C dangling bond (backed by three Si, a C adatom on the hollow site) near the interface of SiO2 on the polar faces of 4H-SiC (model 3), 0.4 Å from interface 1 on the amorphous SiO₂ side, Si-face (0001) 4H-SiC/SiO₂ interface by TASK (remark: one site in one model; shallow levels aren't counted) → stable charge state q at E_F = E_V (4H-SiC) 0.00 e, q(E_F = E_C), 4H-SiC -1 e